First-principles data

harmonic transition-state theory on optB88-vdW//rev-vdW-DF2 run on decomposition of surface-bound CH3CCH to CH3CC* and H* on Ru/Si-terminated CsCl-type RuSi (110) (remark: the same calculation in rev-vdW-DF2 missed its lab check on barriers) finished: log10 kf(200 °C) in s⁻¹ = 4.5, log10 kf(300 °C) in s⁻¹ = 6.2, log10 kf(400 °C) in s⁻¹ = 7.3, base-10 logarithm of the per-site reverse rate constant in s⁻¹ at 300 °C and unit coverages = 7.0, common logarithm of the reaction probability per molecule striking the surface from the gas at 300 °C = 0.0
harmonic transition-state theory on RPBE//rev-vdW-DF2 run on ScI3(a) → ScI2(a) + I(a) on Al3Sc(111)-Al/Sc finished: log10 kf(200 °C) in s⁻¹ = 5.3, log10 kf(300 °C) in s⁻¹ = 6.6, log10 kf(400 °C) in s⁻¹ = 7.4, base-10 logarithm of the per-site reverse rate constant in s⁻¹ at 300 °C and unit coverages = 11.6, common logarithm of the reaction probability per molecule striking the surface from the gas at 300 °C = 0.0